{"formula": "bare rutile TiO2(110)", "case": "surface Ti atom (bonded to 5 O, and to Cl of the adsorbate; 1.3 Å below the adsorbate-free surface's top heavy atom; one of 2 alike) beside the adsorbed product of the step Si2Cl6 → SiCl3* + SiCl3* (SiCl3 = trichlorosilyl), coverage 0.87 per nm²", "xc": "r2SCAN ΔSCF on r2SCAN+rVV10 geometries", "remark": "its lab check passed, but had no case like this; the product may have lower forms; less sure, as electrons probably drifted into a level that the hole pulls down; less sure for a transition metal in a compound", "core-level Ti 2p3/2 binding-energy shift (relative to the substrate's own line) [eV]": -0.15, "final-state (screening) part of the Ti 2p3/2 shift (relative to the substrate's own line) [eV]": -0.25}
{"formula": "bare TiN(100) surface", "case": "surface Ti atom (bonded to 5 N, and to O of the adsorbate; level with the adsorbate-free surface's top heavy atom; one of 2 alike) beside reacted BuPO3H2 (split into C4H10O3P (on Ti) and H (on Ti)), surface coverage 0.56 nm⁻²", "xc": "PBEsol ΔSCF on r2SCAN+rVV10 geometries", "remark": "its lab check passed, but had no case like this; other products may be lower", "core-level Ti 2p3/2 binding-energy shift (relative to the substrate's own line) [eV]": 0.45}